{"formula": "NaLiTaNbO6", "sg": "C2, no. 5", "xc": "SCAN", "remark": "doubtful: it includes the strain energy of another functional's geometry", "energy of mixing from Li2TaNbO6 and Na2TaNbO6 in the C2 structure [meV/atom]": -1.059}